Q: What does HSE06 give for nitrogen incorporated in place of oxygen in an amorphous oxide of In, Ga and Zn in the atomic ratio 2:1:3 (at an O site originally bonded to Ga at 1.86 Å, Zn at 1.95 Å, Ga at 1.95 Å) (remark: a learned potential made the glass; not checked against measurements, and a related check on crystals missed; a single hole may be bound too weakly; one site in one model)?
A: The effective Hubbard correlation energy U of the defect is -0.63 eV.

Task: estimate the r²SCAN result for interstitial O in amorphous In-Zn-O with an In/Zn atomic ratio of 2/1 (at a site where it rests at charge 0 as a peroxide ion, with O bonded to In at 2.26 Å, In at 2.31 Å, In at 2.34 Å, and O bonded to In at 2.22 Å, In at 2.33 Å, Zn at 2.47 Å) (remark: a learned potential made the glass; not checked against measurements, and a related check on crystals missed; a single hole may be bound too weakly; one site in one model).
Answer: effective Hubbard correlation energy U of the defect -0.28 eV

Task: estimate the HISS result for oxygen vacancy near the a-Al2O3/a-InGaZnO4 interface (z = 3.1 Å into a-Al2O3 (z = 0 at interface 2), bonding neighbors: 3 Al) (remark: one site in one model; not converged with the cell's size; a lower structure may be missing; the same calculation in HSE06 missed its lab check).
Answer: disproportionation energy U_eff for 2 D^q → D^(q+1) + D^(q−1), q = +1 -0.59 eV

Q: What does r²SCAN give for interstitial H near the interface of amorphous Al2O3 on amorphous SiO2 (3.6 Å into the amorphous SiO2 from interface 2, bonded to 1 O at charge +1, bonded to 1 Si at charge -1) (remark: one site in one model; a lower state of another sort isn't counted; the same calculation in HSE06 missed its lab check)?
A: The disproportionation energy U_eff for 2 D^q → D^(q+1) + D^(q−1), q = 0 is -1.66 eV.

Q: What does DD-PBE0 give for O interstitial in amorphous InGaZnO4 (at a site where it rests at charge 0 as a peroxide ion, with O bonded to Ga at 2.04 Å, Zn at 2.16 Å, In at 2.27 Å, and O bonded to Ga at 2.06 Å, Ga at 2.15 Å, In at 2.42 Å) (remark: a learned potential made the glass; not checked against measurements, and a related check on crystals missed; a single hole may be bound too weakly; one site in one model)?
A: The effective Hubbard correlation energy U of the defect is -0.61 eV.

Q: What does r²SCAN give for one N atom replacing one O atom in amorphous In-Ga oxide (In:Ga atomic ratio 3:1) (where the host O had one 1.93 Å bond to Ga and three bonds to In of 2.14, 2.16 and 2.27 Å) (remark: a learned potential made the glass; not checked against measurements, and a related check on crystals missed; a single hole may be bound too weakly; one site in one model)?
A: The effective Hubbard correlation energy U of the defect is -0.45 eV.

Q: What does r²SCAN give for a peroxide defect formed by hole self-trapping (charge state +2) in a-Ga2O3 (on atoms within a few Å of an O site at the VBM, initial O–Ga bond lengths 1.87, 1.98 and 2.07 Å) (remark: a learned potential made the glass; not checked against measurements, and a related check on crystals missed; a single hole may be bound too weakly; one site in one model)?
A: The effective Hubbard correlation energy U of the defect is -0.11 eV.

Task: estimate the DD-PBE0 result for amorphous In-Zn-O (In:Zn = 1:2) containing one interstitial O2 molecule (at a site beside a void where it rests at charge 0 as a triplet O2 molecule, with O bonded to no metal, and O bonded to Zn at 2.34 Å, Zn at 2.44 Å) (remark: a learned potential made the glass; not checked against measurements, and a related check on crystals missed; one site in one model; includes a lasting rearrangement of the glass).
Answer: effective Hubbard correlation energy U of the defect 0.43 eV

Q: What does r²SCAN give for a single Si vacancy in the near-interface region of Si4O5N2 on (001)-oriented Si (Δz = 1.8 Å into Si from interface 2, site with coordination 4 (all Si)) (remark: one site in one model; includes a wider rearrangement of the stack; not converged with the cell's size; the same calculation in HSE06 missed its lab check)?
A: The disproportionation energy U_eff for 2 D^q → D^(q+1) + D^(q−1), q = +1 is 0.21 eV, the disproportionation energy U_eff for 2 D^q → D^(q+1) + D^(q−1), q = 0 is 0.65 eV and the disproportionation energy U_eff for 2 D^q → D^(q+1) + D^(q−1), q = -1 is 0.56 eV.

Q: What does HISS give for an O vacancy near the interface of SiO2 on 4H-SiC(11-20) (4.7 Å into the amorphous SiO2 from interface 2, at a site bonded to 2 Si) (remark: one site in one model; not converged with the cell's size; the same calculation in HSE06 missed its lab check)?
A: The disproportionation energy U_eff for 2 D^q → D^(q+1) + D^(q−1), q = +1 is -1.58 eV.

Q: What does TASK give for H interstitial near the Si(110) interface with SiO2 (0.0 Å deep in the Si from interface 2, bonds to 1 O at charge +1 vs. 1 Si at charge -1) (remark: one site in one model; a charge may be bound only by the small cell; its depth differs with its charge; the same calculation in HSE06 missed its lab check)?
A: The disproportionation energy U_eff for 2 D^q → D^(q+1) + D^(q−1), q = 0 is -0.36 eV.

Q: What does HISS give for N on O's site in amorphous In-Ga-Zn oxide (In:Ga:Zn = 1:1:4) (at an O site originally bonded to Ga at 1.83 Å, Zn at 1.98 Å, In at 2.05 Å) (remark: a learned potential made the glass; not checked against measurements, and a related check on crystals missed; a single hole may be bound too weakly; one site in one model)?
A: The effective Hubbard correlation energy U of the defect is 0.49 eV.

Task: estimate the HISS result for interstitial O near the Al2O3/GaN(0001) interface (3.1 Å into the amorphous Al2O3 from interface 1, the Ga face, (0001), of GaN against Al2O3, bonded to 2 Al + 1 O at charge 0, bonded to 3 Al at charge -2) (remark: one site in one model; the same calculation in HSE06 missed its lab check).
Answer: disproportionation energy U_eff for 2 D^q → D^(q+1) + D^(q−1), q = -1 -0.77 eV

Task: estimate the DD-PBE0 result for one N atom replacing one O atom in amorphous In-Zn oxide (In:Zn atomic ratio 1:5) (in place of an O atom that was bonded to four Zn atoms at 1.96, 1.99, 2.01 and 2.09 Å) (remark: a learned potential made the glass; not checked against measurements, and a related check on crystals missed; a single hole may be bound too weakly; one site in one model).
Answer: effective Hubbard correlation energy U of the defect -0.35 eV

Q: What does DD-PBE0 give for O_i in a-In-Ga-Zn-O (In:Ga:Zn = 5:1:6) (at a site where it rests at charge 0 as a peroxide ion, with O bonded to Ga at 1.88 Å, In at 2.37 Å, and O bonded to Zn at 2.01 Å, Zn at 2.12 Å, In at 2.36 Å) (remark: a learned potential made the glass; not checked against measurements, and a related check on crystals missed; a single hole may be bound too weakly; one site in one model; includes a lasting rearrangement of the glass)?
A: The effective Hubbard correlation energy U of the defect is 0.26 eV.

Q: What does TASK give for an N vacancy near the Si3N4/polar-GaN interfaces (Ga-face (0001) GaN/a-Si3N4 interface 1, site 1.5 Å into the Si3N4, bonded to 1 Ga + 2 Si) (remark: one site in one model; the defect moves or rebonds away from this site; the same calculation in HSE06 missed its lab check)?
A: The disproportionation energy U_eff for 2 D^q → D^(q+1) + D^(q−1), q = 0 is -0.77 eV.

Task: estimate the TASK result for an N vacancy near the Si3N4/polar-Al0.25Ga0.75N interfaces (0.8 Å into the Al0.25Ga0.75N from interface 2 (N-face (000-1) Al0.25Ga0.75N against Si3N4), site bonded to 3 Ga + 1 Si) (remark: one site in one model; the same calculation in HSE06 missed its lab check).
Answer: disproportionation energy U_eff for 2 D^q → D^(q+1) + D^(q−1), q = +2 -0.66 eV, disproportionation energy U_eff for 2 D^q → D^(q+1) + D^(q−1), q = +1 2.59 eV, disproportionation energy U_eff for 2 D^q → D^(q+1) + D^(q−1), q = 0 0.15 eV and disproportionation energy U_eff for 2 D^q → D^(q+1) + D^(q−1), q = -1 1.26 eV

Task: estimate the r²SCAN result for an interstitial O2 molecule in amorphous In-Ga-Zn oxide (In:Ga:Zn = 1:4:1) (site next to a void, relaxing at q = 0 to triplet O2 with no O–metal bonds) (remark: a learned potential made the glass; not checked against measurements, and a related check on crystals missed; one site in one model).
Answer: effective Hubbard correlation energy U of the defect -0.82 eV

Q: What does HSE06 give for the H interstitial at SiO2/polar GaN interfaces (interface 2: SiO2 on the (000-1) N-terminated face of GaN, site 4.8 Å into the GaN, bonded to 1 N at q = +1, to 3 Ga at q = -1) (remark: one site in one model; this method missed its lab check)?
A: The disproportionation energy U_eff for 2 D^q → D^(q+1) + D^(q−1), q = 0 is -1.94 eV.

Q: What does DD-PBE0 give for an interstitial O2 molecule in amorphous In-Ga-Zn oxide (In:Ga:Zn = 3:2:1) (void-adjacent site whose q = 0 configuration is triplet O2 bound end-on to In, O–In = 2.58 Å, distal O not metal-bound) (remark: a learned potential made the glass; not checked against measurements, and a related check on crystals missed; one site in one model)?
A: The effective Hubbard correlation energy U of the defect is 0.35 eV.

Task: estimate the HSE06 result for nitrogen incorporated in place of oxygen in an amorphous oxide of In, Ga and Zn in the atomic ratio 1:1:2 (host O site with Ga/Zn/Zn/In neighbours originally at 1.92/1.94/2.03/2.20 Å) (remark: a learned potential made the glass; not checked against measurements, and a related check on crystals missed; a single hole may be bound too weakly; one site in one model).
Answer: effective Hubbard correlation energy U of the defect -0.14 eV

Q: What does HISS give for extra H atom at an interstitial site near the amorphous Al2O3/amorphous InGaZn4O7 interface (z = 2.2 Å into a-InGaZn4O7 (z = 0 at interface 1), nearest bonded atoms 1 O at q = +1 and 2 Ga at q = -1) (remark: one site in one model; the same calculation in HSE06 missed its lab check)?
A: The disproportionation energy U_eff for 2 D^q → D^(q+1) + D^(q−1), q = 0 is -4.18 eV.

Q: What does HISS give for interstitial H near the interface of SiO2 on Si0.75Ge0.25(001) strained to Si (z = 2.0 Å into a-SiO2 (z = 0 at interface 2), nearest bonded atoms 1 O at q = +1 and 1 H at q = -1) (remark: one site in one model; the defect moves or rebonds away from this site; its depth differs with its charge; the same calculation in HSE06 missed its lab check)?
A: The disproportionation energy U_eff for 2 D^q → D^(q+1) + D^(q−1), q = 0 is 0.10 eV.

Task: estimate the r²SCAN result for a Ge DB backed by three O atoms near the Ge(001)/GeO2 interface (distance from interface 2 into the amorphous GeO2: 3.6 Å) (remark: one site in one model; not converged with the cell's size; the same calculation in HSE06 missed its lab check).
Answer: disproportionation energy U_eff for 2 D^q → D^(q+1) + D^(q−1), q = 0 0.50 eV

Task: estimate the HSE06+D3(BJ) result for a Se vacancy near the interface of amorphous HfO2 on monolayer WSe2 (1.6 Å deep in single-layer WSe2 (interface 2), W-coordinated site, CN = 3) (remark: one site in one model; this method missed its lab check).
Answer: disproportionation energy U_eff for 2 D^q → D^(q+1) + D^(q−1), q = -1 0.52 eV

Task: estimate the TASK result for H interstitial near the Si(001) interface with Al2O3 (0.2 Å into the Si from interface 2, the lower (001) face of Si against Al2O3, bonded to 1 O at charge +1, bonded to 1 Si at charge -1) (remark: one site in one model; not converged with the cell's size; its depth differs with its charge; the same calculation in HSE06 missed its lab check).
Answer: disproportionation energy U_eff for 2 D^q → D^(q+1) + D^(q−1), q = 0 -0.79 eV

Task: estimate the TASK result for interstitial H near the amorphous-SiO2-on-amorphous-InGaZnO4 interface (model 2) (z = 0.9 Å into a-SiO2 (z = 0 at interface 2), nearest bonded atoms 1 O at q = +1 and 1 Zn at q = -1) (remark: one site in one model; its depth differs with its charge; the same calculation in HSE06 missed its lab check).
Answer: disproportionation energy U_eff for 2 D^q → D^(q+1) + D^(q−1), q = 0 -3.78 eV

Task: estimate the HISS result for an interstitial O2 molecule in amorphous In-Ga-Zn oxide (In:Ga:Zn = 2:1:1) (at a site beside a void where it rests at charge 0 as a triplet O2 molecule, with O bonded to no metal, and O bonded to Zn at 2.38 Å, In at 2.63 Å) (remark: a learned potential made the glass; not checked against measurements, and a related check on crystals missed; one site in one model).
Answer: effective Hubbard correlation energy U of the defect -0.36 eV

Q: What does TASK give for S on O's site near the interface of amorphous Al2O3 on monolayer MoS2 (z = 1.0 Å into a-Al2O3 (z = 0 at interface 1), bonding neighbors: 3 Al) (remark: one site in one model; includes a wider rearrangement of the stack; not converged with the cell's size; the same calculation in HSE06 missed its lab check)?
A: The disproportionation energy U_eff for 2 D^q → D^(q+1) + D^(q−1), q = +1 is -0.35 eV.

Task: estimate the HISS result for interstitial O in amorphous In-Ga-Zn oxide (In:Ga:Zn = 1:2:1) (at a site where it rests at charge 0 as a peroxide ion, with O bonded to In at 2.11 Å, Zn at 2.11 Å, and O bonded to Ga at 1.85 Å, In at 2.32 Å) (remark: a learned potential made the glass; not checked against measurements, and a related check on crystals missed; a single hole may be bound too weakly; one site in one model).
Answer: effective Hubbard correlation energy U of the defect -0.65 eV

Q: What does r²SCAN give for interstitial O in amorphous Ga-Zn-O with an Ga/Zn atomic ratio of 1/5 (site that at defect charge 0 hosts a peroxo group, with two O–Zn bonds of 1.99 and 2.02 Å from one O and two of 2.05 and 2.12 Å from the other) (remark: a learned potential made the glass; not checked against measurements, and a related check on crystals missed; a single hole may be bound too weakly; one site in one model)?
A: The effective Hubbard correlation energy U of the defect is 0.45 eV.

Q: What does HISS give for an O vacancy near the interface of m-HfO2(001) on a-SiO2 (0.5 Å into the monoclinic HfO2 from interface 2, at a site bonded to 2 Hf + 1 Si) (remark: one site in one model; the same calculation in HSE06 missed its lab check)?
A: The disproportionation energy U_eff for 2 D^q → D^(q+1) + D^(q−1), q = -1 is 0.61 eV.